At the r²SCAN level, Fe in place of Ga at the interface of Pt(110) on β-Ga2O3(100) (1.89×10¹⁴ per cm²) (remark: a nearly equal site gives another shift; an idealized interface; this method failed its lab check on Si and Ge) shows a −E<sub>seg</sub> for a dopant on the Ga site in bulk β-Ga<sub>2</sub>O<sub>3</sub>, with E<sub>seg</sub> = E(main interface site) − E(bulk) of 0.33 eV, an E(Ga site, 6th atomic layer of β-Ga<sub>2</sub>O<sub>3</sub>) − E(main interface site) of 0.34 eV, a layer-resolved substitution energy for Ga in atomic layer 4 of β-phase Ga<sub>2</sub>O<sub>3</sub>, with the main interface site as energy zero of 0.47 eV and a ΔE(X_Ga, 1st atomic layer of β-Ga<sub>2</sub>O<sub>3</sub>) vs. main interface site of 0.00 eV.
At the r²SCAN level, Cl interstitial at the Er<sub>3</sub>Si<sub>5</sub>/Si interface with Er<sub>3</sub>Si<sub>5</sub>(0001) ∥ Si(111) (1.3 x 10^14 cm^-2) (remark: another sort of site lies lower; a lone dopant may differ; an idealized interface; this method failed its lab check) shows an energy difference, interstitial in the Si interior minus principal interface site of 3.13 eV, a ΔE (interface interstitial minus main interface site) of 0.00 eV, a ΔE<sub>site</sub> (Si-substitutional, at interface, main interface site = 0) of 0.06 eV, an interstitial energy in the Er<sub>3</sub>Si<sub>5</sub> interior with respect to the main interface site of 0.73 eV and an E(Si site, bulk Er<sub>3</sub>Si<sub>5</sub>) − E(main interface site) of -0.06 eV.
According to r²SCAN, Tl_Ge or Tl_Si at the Si<sub>0.5</sub>Ge<sub>0.5</sub>/Si(110) interface (1.19 x 10^14 cm^-2) (remark: the alloy is an ordered stand-in) has an energy at the Si site in the second atomic layer of Si<sub>0.5</sub>Ge<sub>0.5</sub> relative to the main interface site of 0.00 eV, an energy at the Ge site in the second atomic layer of Si<sub>0.5</sub>Ge<sub>0.5</sub> relative to the main interface site of 0.03 eV, an E(Ge site, bulk Si<sub>0.5</sub>Ge<sub>0.5</sub>) − E(main interface site) of 0.01 eV and an E(Si site, bulk Si<sub>0.5</sub>Ge<sub>0.5</sub>) − E(main interface site) of -0.02 eV.
According to r²SCAN, substitutional N on Ge or Si sites at the Ge/Si<sub>0.25</sub>Ge<sub>0.75</sub>(001) interface (1.59 x 10^14 cm^-2) (remark: another sort of site lies lower; the alloy is an ordered stand-in) has an energy at the Ge site in the second atomic layer of Si<sub>0.25</sub>Ge<sub>0.75</sub> relative to the main interface site of 0.02 eV, an energy at the Si site in the second atomic layer of Si<sub>0.25</sub>Ge<sub>0.75</sub> relative to the main interface site of 0.02 eV, an E(Ge site, 1st atomic layer of Si<sub>0.25</sub>Ge<sub>0.75</sub>) − E(main interface site) of 0.00 eV and an energy on the substitutional site in the interior of Ge relative to the main interface site of 0.17 eV.
At the r²SCAN level, CoSi<sub>2</sub>(001)/Si(001) interface with 1/2 ML of Co and N substituted for Si (1.69 x 10^14 cm^-2) (remark: another sort of site lies lower; the contact is strongly strained; a lone dopant may differ; an idealized interface; this method failed its lab check) shows a ΔE (interface interstitial minus main interface site) of -1.04 eV, an E(Co site, bulk CoSi<sub>2</sub>) − E(main interface site) of 0.37 eV and an E(Si site, bulk CoSi<sub>2</sub>) − E(main interface site) of 2.99 eV.
At the r²SCAN level, P in place of Si at the interface of β-Si3N4 on Si(111) (1.95×10¹⁴ per cm²) (remark: another sort of site lies lower; a nearly equal site gives another shift; energies inside the insulator are largely the cost of charging the slab; an idealized interface; this method failed its lab check) shows an energy on the substitutional site in the interior of Si relative to the main interface site of 0.19 eV, an energy for Si-site substitution in the sixth atomic plane of Si with respect to the main interfacial site of 0.17 eV, an E<sub>rel</sub> (substitutional, Si atomic layer 3, main interface site = 0) of 0.00 eV, a ΔE vs. main interface site (Si site, atomic layer 1 of Si) of 0.66 eV, an energy difference ΔE (substitutional site in the 2nd Si atomic plane minus main interfacial site) of 0.07 eV and a ΔE<sub>site</sub> (N-substitutional, at interface, main interface site = 0) of -0.46 eV.
According to HSE, iron interstitial defect at the interface of SiO<sub>2</sub> with silicon (001), abrupt model (1.69 x 10^14 cm^-2) (remark: energies inside the oxide are probably several eV too high; an idealized interface; this method failed its lab check) has an energy difference, interstitial in the Si interior minus principal interface site of -0.17 eV, a ΔE (interface interstitial minus main interface site) of 0.00 eV and an interstitial energy in the SiO<sub>2</sub> interior with respect to the main interface site of 1.91 eV.
According to HSE, Y in place of Ni at the interface of NiSi(101) on Si(111) (1.95×10¹⁴ per cm²) (remark: another sort of site lies lower; a lone dopant may differ; an idealized interface; the same calculation in r2SCAN failed its lab check) has a ΔE (interface interstitial minus main interface site) of -0.43 eV, an energy at the Ni site in the second atomic layer of NiSi relative to the main interface site of 0.00 eV and an E(Ni site, bulk NiSi) − E(main interface site) of 2.87 eV.